DFT results

## monoclinic CuAlGaS3Br [No. 8]
r2SCAN results
remark: doubtful
harmonic mean of the directional hole effective masses: 1.124 mₑ

## trigonal Sc2AlN3 [No. 164], ε_biax = +0.8% in the (0001) plane
PBEsol results
lowest zone-centre optic mode frequency (negative when imaginary): 184.2 cm-1
directionally averaged lattice thermal conductivity κL at 300 K: 21.06 W/(m·K)
lattice thermal conductivity κ⊥ (normal to c) at 300 K: 21.30 W/(m·K)
c-axis phonon thermal conductivity κph at T = 300 K: 20.59 W/(m·K)
directionally averaged lattice thermal conductivity at 300 K without isotope scattering: 21.07 W/(m·K)